Task: estimate the r2SCAN+rVV10 result for the LaGa₂(101̄1) [P6/mmm]/NaHF₂(011̄2) [R3̄m] interface.
Answer: shortest distance across the interface 2.52 Å and interface dipole potential step ΔV 1.13 eV

Task: estimate the r2SCAN+rVV10 result for Fm-3m CoSi2(110) on P4/nmm CaHI(001).
Answer: shortest distance across the interface 3.16 Å and interface dipole potential step ΔV 0.46 eV